Simulation summary

compound  space group  case  functional  result
monoclinic RbTlO (rubidium thallium oxide)  No. 12  (0 1 0)-oriented surface, 11.0 Å thick  HSE  ionisation energy 3.41 eV
BaLaS2F  P4/nmm  -  HSE  calculated smallest valence-to-conduction band gap at the same k-point 1.327 eV